First-principles data

PET-OMAD-S (machine-learned potential) run on Bi4 Cd1 In1 Sr2 [I-4m2, tetragonal] finished: atomic volume = 30 Å3/atom
r2SCAN run on F6 Mn1 Na1 Pd1 [P4_2nm, tetragonal] finished: largest local spin magnetic moment μ_spin = 4.450 μB